Simulation summary

PBE+D3 gives europium orthophosphate (EuPO₄) in P2₁/c a shear modulus of a randomly oriented polycrystal of 52.8 GPa, a polycrystalline Young's modulus E of 135 GPa, an isotropic Poisson ratio ν of 0.281, a C11 of 218 GPa, a C12 of 55.4 GPa and a C13 of 63.2 GPa. When EuPO4 (P21/c) is measured, the shear modulus is 63 GPa (monazite) and the Young's modulus is 162 GPa (monazite). B3LYP predicts that zinc blende beryllium selenide has a theoretical band-gap energy of 4.19 eV. Experiment gives it a band gap of 4.0 eV. HSE gives hexagonal InGaO₃ a theoretical Eg^dir of 3.51 eV. Experimentally, InGaO3 (β-Ga2O3 type, C2/m) has a band gap of 3.3 eV (approximate). vdW-DF3-opt2 gives rhombohedral Sb2Te3 in R-3m a heat of formation of -0.12 eV/atom. In experiments on Sb2Te3 (R-3m), the formation enthalpy is -56.5 kJ/mol (rhombohedral, 298 K).